Computed values

HgZn3S4 (space group P3m1), (11-20) surface, 9.6 Å film
functional: GLLB-SC
calculated band gap: 3.1 eV

(110) RhTaO₄ surface (space group I4₁md), 4.7 Å thick film
functional: BLYP
calculated band gap: 0.9 eV

Li₂TaNbO₆ (space group R3)
functional: DFT (LDA)
calculated band gap: 3.5 eV

PtNiCuAl2 (space group P3m1), (11-20) surface, 8.1 Å film
functional: DFT-PBEsol
calculated band gap: 0.0 eV

(100) tetragonal YOCl surface (space group P4/nmm), 5.9 Å thick film
functional: DFT-PBE
calculated band gap: 3.5 eV

(110) WNi surface (space group P4/mmm), 3.7 Å thick film
functional: DFT-PBEsol
calculated band gap: 0.0 eV

Sn2GeSi (space group C2/m), (001) surface, 22.5 Å film, hydrogen-capped
functional: DFT-PBE
remark: doubtful: the gap is so narrow that the bands may be crossed or inverted
calculated band gap: 0.0 eV

(112̄0) ZnSiN₂ surface (space group R3m), 9.1 Å thick film
functional: HSE06@PBE
calculated band gap: 2.6 eV

(101̄0) 2H-SiC surface (space group P6₃mc), H-terminated 8.0 Å slab
functional: HSE06@PBE
calculated band gap: 4.0 eV
measured: bulk SiC (2H, P63mc): band gap 3.3 eV (indirect)

(111) MgCd₃ surface (space group Pm3̄m), 10.3 Å thick film
functional: DFT-PBE
calculated band gap: 0.0 eV
measured: bulk MgCd3 (DO_19, P63/mmc): band gap 0 eV (a metal, no gap)

TiO₂(B) (space group C2/m), (110) surface, 10.7 Å thick film
functional: hybrid DFT (HSE06)
calculated band gap: 4.3 eV
measured: TiO2 (TiO2 (B), C2/m): band gap 3.0 eV (n-type)

SnGeBi₄S₈ (space group C2/m), sheet, 1 monolayer
functional: hybrid DFT (HSE06)
calculated band gap: 1.2 eV

BiSbTe₃, sheet
functional: DFT-PBEsol
calculated band gap: 0.7 eV

Al3BN4, sheet
functional: hybrid DFT (HSE06)
calculated band gap: 4.1 eV

GeSiN₂O (space group Cc)
functional: LAK
calculated band gap: 4.6 eV

MgZn2Se3 (space group Imm2), (010) surface, 12.2 Å film
functional: TPSS
calculated band gap: 2.2 eV

Ru2P (space group Pnma), (010) surface, 7.7 Å film
functional: DFT-PBE
calculated band gap: 0.0 eV

(110) Ba₂PtH₆ surface (space group Cmce), 10.9 Å thick film
functional: hybrid DFT (HSE06)
calculated band gap: 2.9 eV

(112̄0) TiSiC₂ surface (space group R3m), 6.4 Å thick film
functional: HSE03
calculated band gap: 1.3 eV

K₂ReI₃Cl₃ (space group Fmm2)
functional: DFT (r2SCAN)
calculated band gap: 1.5 eV

Si2GeSn (space group R3m), (11-20) surface, 4.1 Å film, hydrogen-capped
functional: DFT (r2SCAN)
calculated band gap: 2.3 eV

lautite (CuAsS)
functional: rSCAN
calculated band gap: 0.0 eV

TiNiSi2, (100) film, about 8 Å thick (on the ordered crystal's own axes)
functional: DFT-PBEsol
calculated band gap: 0.0 eV

W₂MoO₉ (space group Cmmm)
functional: hybrid DFT (HSE06)
calculated band gap: 1.2 eV